First-principles data

With r²SCAN+rVV10//rev-vdW-DF2, we obtain for splitting of CHCNCH* into co-products CHNC* and CH* on the (10-11) face of ruthenium (remark: the same calculation in rev-vdW-DF2 missed its lab check) an activation energy from the adsorbed reactant of 0.70 eV. With harmonic transition-state theory on r²SCAN+rVV10//rev-vdW-DF2, we obtain for the reaction MoCp(CO)2(NO)* → Mo(cyclo[CCHCHCHCH])(CO)2(NO)* + H* on Mo(110) (remark: the same calculation in rev-vdW-DF2 missed its lab check on barriers; it probably has a faster way to split) a log10 of the forward rate constant in s⁻¹ at 200 °C of -7.8, a log10 of the forward rate constant in s⁻¹ at 300 °C of -4.2, a log10 of the forward rate constant in s⁻¹ at 400 °C of -1.7 and a log10 of the reactive sticking coefficient at 300 °C of 0.0. With hybrid DFT (HSE06), we obtain for a water molecule taken up intact or as two OH groups by an amorphous oxide of indium, gallium and zinc in the atomic ratio 2:3:1 (remark: a learned potential made the glass; not checked against measurements, and a related check on crystals missed) a standard deviation over sites beside voids of the energy as two hydroxyls less that as the whole molecule of 0.34 eV. Calculations on an In substitutional on Hf (InHf) in monoclinic HfO2 (charge 0, spin 1/2, about C1 symmetry, nucleus: O with 3 Hf at 2.09 to 2.15 Å and 1 O at 2.33 Å, 2.33 Å from the atom with the most spin) with r²SCAN on HSE06 geometries (remark: a lower, rearranged state exists; in a test radical the isotropic part was over 25% off the all-electron value) yield an isotropic hyperfine parameter a for ¹⁷O of -58.0 MHz and an anisotropic ¹⁷O hyperfine coupling constant b (A∥ = a + 2b) of -49.5 MHz. With DFT (LDA), we obtain for bismuth-doped HfO2 in the polar Pca2_1 phase, Bi on 6.25% of cation sites with compensating V_O on 1.56% of O sites (0 GPa, one Hf30Bi2O63 quasirandom supercell, lowest of the unconstrained ferroelectric switching paths found, 32 formula units) (remark: not checked against measurements) a ferroelectric switching barrier of 48.1 meV per formula unit. Calculations on the etch step *AlH + *H → AlH2(g) (the Al is an adatom, and takes H from the terrace) on Al(111) with a terrace H coverage of 0.9 nm⁻² (surface area of 1.10 nm² per cell) with r²SCAN+rVV10 (remark: not checked against measurements; the open-shell product is less sure) yield an energy change on desorption of the gaseous product of 2.48 eV. With optB88-vdW//rev-vdW-DF2, we obtain for the reaction Ti(C6H6)* → Ti(cyclo[CCHCHCHCHCH])* + H* on Si-terminated C54-TiSi2(111) (remark: the same calculation in rev-vdW-DF2 missed its lab check; the barrier may be too low, as DFT didn't follow the whole path) an activation energy from the adsorbed reactant of 1.93 eV. Calculations on gaseous NiF (name: nickel monofluoride) with r²SCAN-D4//ωB97X-D3(BJ) (remark: not checked against measurements; an electronic state is unsure; not a one-electron transition, so may not be a spectrum's first strong band) yield a vertical EA of 1.62 eV.